DFT-r2SCAN predicts that trigonal Hf₆CN₅ (P3̄m1, #164) (-0.5% uniaxial deformation along [11̄00]) has a density of states within about 0.4 eV of the Fermi level of 0.263 states/eV per atom, an energy relative to the unstrained cell of 0.386 meV/atom and a uniaxial stress, positive in tension of -2.018 GPa. DFT-PBE predicts that hexagonal Co₂Mg₉Ca (P6/mmm, #191) has a density of states within about 0.4 eV of the Fermi level of 0.764 states/eV per atom. rev-vdW-DF2 gives rhombohedral antimony (R3̄m, #166) (remark: doubtful) a density of states within about 0.4 eV of the Fermi level of 0.488 states/eV per atom and an energy relative to the R-3m structure of -8.42 meV/atom. DFT-PBEsol gives trigonal TiNb₂Sr₃O₉ (P3̄m1, #164) (+1.5% [0001] uniaxial strain, lateral dimensions fixed) a density of states within about 0.4 eV of the Fermi level of 0.221 states/eV per atom, an energy relative to the unstrained cell of 2.251 meV/atom and a uniaxial stress, positive in tension of 4.180 GPa. PBE+U predicts that monoclinic VWO₄ (P2₁/c, #14) (treated as non-magnetic) has a density of states within about 0.4 eV of the Fermi level of 0.356 states/eV per atom. DFT-PBE predicts that La2Mn3Ir3Ge4 (P2/m) (+1.5% biaxial strain in the (001) plane, other dimensions held) has a density of states within about 0.4 eV of the Fermi level of 0.615 states/eV per atom, a spin polarisation near the Fermi level of -30.15 % and a largest spin moment on one atom of 3.154 μB. PBE+D3(BJ) gives ZrSnS3Te (P3m1) (-1.5% biaxial strain in the (0001) plane, other dimensions held) a density of states within about 0.4 eV of the Fermi level of 0.260 states/eV per atom, an energy relative to the unstrained cell of 4.253 meV/atom and a mean in-plane stress, positive in tension of -1.806 GPa. DFT-PBEsol gives tetragonal FeZrRbAs₂ (I4̄m2, #119) (treated as non-magnetic) a density of states within about 0.4 eV of the Fermi level of 0.910 states/eV per atom and an energy relative to the ferromagnetic start of 520.8 meV per Fe atom. DFT-PBEsol gives tetragonal NbVO₄ (I4̄m2, #119) (collinear AFM, moments changing sign from one (001) plane to the next) (remark: doubtful) a density of states within about 0.4 eV of the Fermi level of 0.529 states/eV per atom. DFT-PBEsol predicts that monoclinic Ge₄WZrO₈ (P2/m, #10) (remark: doubtful) has a density of states within about 0.4 eV of the Fermi level of 0.240 states/eV per atom. DFT-PBEsol predicts that TaNbSi2C4 (P3m1) (P3m1 order with 20% unlike pairs) has a density of states within about 0.4 eV of the Fermi level of 0.299 states/eV per atom and an energy relative to the P3m1 order with 40% unlike pairs of -90.83 meV/atom. DFT-r2SCAN predicts that Pd4Au3Ag2Sn3 (P-3m1) (-1.2% biaxial strain in the (11-20) plane) has a density of states within about 0.4 eV of the Fermi level of 0.371 states/eV per atom, an energy relative to the unstrained cell of 2.307 meV/atom and a mean in-plane stress, positive in tension of -1.806 GPa. DFT-PBEsol gives B2 MnPd (remark: doubtful) a density of states within about 0.4 eV of the Fermi level of 0.593 states/eV per atom. DFT-r2SCAN predicts that tetragonal NbHfPb₂O₆ (P4/mmm, #123) (P4/mmm-type order, 67% pairs of dissimilar atoms) has a density of states within about 0.4 eV of the Fermi level of 0.404 states/eV per atom and an energy relative to the Fm-3m order of 0.227 meV/atom. DFT-PBEsol gives La3FeAl2O9 (P4/mmm) (-3.6% biaxial strain in the (001) plane) a density of states within about 0.4 eV of the Fermi level of 0.146 states/eV per atom, a spin polarisation near the Fermi level of -37.42 %, a largest spin moment on one atom of 1.884 μB, an energy relative to the unstrained cell of 40.71 meV/atom and a mean in-plane stress, positive in tension of -17.88 GPa. DFT-PBE predicts that rhombohedral Sn₂Co₃Ag₃ (R3m, #160) (FM) has a density of states within about 0.4 eV of the Fermi level of 0.869 states/eV per atom, a spin polarisation near the Fermi level of -48.28 % and a largest spin moment on one atom of 1.280 μB. DFT-r2SCAN gives MnFePtNi9 (P4mm) (-2.4% biaxial strain in the (110) plane) a density of states within about 0.4 eV of the Fermi level of 0.805 states/eV per atom, a spin polarisation near the Fermi level of -55.91 % and a largest spin moment on one atom of 3.538 μB. DFT-PBEsol predicts that cubic palladium diselenide ((111) plane strained biaxially by -1%) has a density of states within about 0.4 eV of the Fermi level of 0.559 states/eV per atom. WC predicts that cubic ZnMgTi₄S₈ (F4̄3m, #216) has a density of states within about 0.4 eV of the Fermi level of 0.657 states/eV per atom and a spin polarisation near the Fermi level of 7.69 %. DFT-PBE predicts that GaAl5N4As2 (P3m1) (+3% biaxial strain in the (0001) plane, other dimensions held) has a density of states within about 0.4 eV of the Fermi level of 0.099 states/eV per atom, an energy relative to the unstrained cell of 19.64 meV/atom and a mean in-plane stress, positive in tension of 6.894 GPa. DFT-r2SCAN predicts that WVC (Pna21) has a density of states within about 0.4 eV of the Fermi level of 0.494 states/eV per atom. rSCAN gives hexagonal Nb₅HfN₆ (P6̄m2, #187) a density of states within about 0.4 eV of the Fermi level of 0.221 states/eV per atom. DFT-PBE gives TaNb5P6 (R32) (at 3 GPa) a density of states within about 0.4 eV of the Fermi level of 0.281 states/eV per atom. DFT-PBEsol gives monoclinic Zr₅HfN₆ (C2/m, #12) ((010) plane strained biaxially by +1.5%) a density of states within about 0.4 eV of the Fermi level of 0.311 states/eV per atom, an energy relative to the unstrained cell of 8.212 meV/atom and a mean in-plane stress, positive in tension of 7.523 GPa. DFT (LDA) gives Ti3VSi8 (C222) (-1% biaxial strain in the (001) plane) a density of states within about 0.4 eV of the Fermi level of 0.299 states/eV per atom. DFT-PBEsol gives rhombohedral Ni₅Pt₂ (R3̄m, #166) (treated as non-magnetic) (remark: doubtful) a density of states within about 0.4 eV of the Fermi level of 1.976 states/eV per atom. vdW-DF predicts that hexagonal W₂MoN₃ (P6̄2c, #190) ((112̄0) plane strained biaxially by -1%) has a density of states within about 0.4 eV of the Fermi level of 0.540 states/eV per atom. rev-vdW-DF2 predicts that trigonal B₂NP (P3m1, #156) (P = 2 GPa) (remark: doubtful: the average over energy may be far from the value at the Fermi level itself, and can even change the other way) has a density of states within about 0.4 eV of the Fermi level of 0.234 states/eV per atom. DFT-PBE predicts that trigonal Al₁₀TiNb (P312, #149) (remark: doubtful) has a density of states within about 0.4 eV of the Fermi level of 0.623 states/eV per atom. DFT (LDA) predicts that orthorhombic MnZnTe₂ (Pmmm, #47) ((010) plane strained biaxially by +2.25%) has a density of states within about 0.4 eV of the Fermi level of 0.409 states/eV per atom, a largest spin moment on one atom of 3.748 μB, an energy relative to the unstrained cell of 7.529 meV/atom and a mean in-plane stress, positive in tension of 2.430 GPa. DFT-PBEsol gives orthorhombic Ni₃Zr₂Hf (Amm2, #38) (+2.4% uniaxial deformation along [100]) a density of states within about 0.4 eV of the Fermi level of 0.790 states/eV per atom. DFT-PBEsol gives cubic Al₁₂Mo (Im3̄, #204) (-3% [111] uniaxial strain, lateral dimensions fixed) a density of states within about 0.4 eV of the Fermi level of 0.309 states/eV per atom, an energy relative to the unstrained cell of 7.787 meV/atom and a uniaxial stress, positive in tension of -5.124 GPa.